Calculated properties

Formula; Space group; System; Functional; Remark; Result
WSeTe; -; two-dimensional structure; HSE06@PBE; -; calculated minimum direct band gap 1.765 eV
CaB2Te4; I4/m; -; PET-OMAD-S (machine-learned potential); -; B0 29 GPa
C10H22MnN4O16P4; P-1, triclinic; P = 7.5 GPa; HSEsol; -; magnetic moment 0.09 μB per atom
Co2PdNi2; C2/m, monoclinic; -; EAM (force field); -; cell volume per atom 11.9 Å^3/atom
ZrPt2Ni; I4/mmm, tetragonal; -; DFT-PBEsol; without LO-TO splitting; highest phonon wavenumber at q = 0 (without LO–TO splitting) 204 cm⁻¹
YBiIn2O6; P-6m2, hexagonal; -; hybrid DFT (HSE06); -; calculated minimum direct band gap 3.434 eV
Ru5RhPt2; P3m1, trigonal; +2.25% [11-20] uniaxial strain, lateral dimensions fixed; DFT-PBEsol; -; "density of electronic states g(E) within roughly 0.2 eV on either side of the Fermi level 1.042 states/eV per atom; ΔE vs. the undeformed cell 10.74 meV/atom; uniaxial stress (tension positive) 11.01 GPa"
TiCu4Cd; F-43m; -; hybrid DFT (HSE06); -; lowest ω_opt(Γ) (< 0 if imaginary) 90.61 cm⁻¹